Computed values

tetragonal cadmium diarsenide (#98), -3% isotropic strain within the (001) plane by GGA-PBEsol → elastic strain energy 8.912 meV/atom, average in-plane stress (σxx + σyy)/2 (tensile > 0) -1.807 GPa
orthorhombic NbPt2 (#71), +1.6% isotropic strain within the (001) plane by HSE06 → lowest Γ-point phonon frequency excluding acoustic modes (imaginary reported as negative) 99.98 1/cm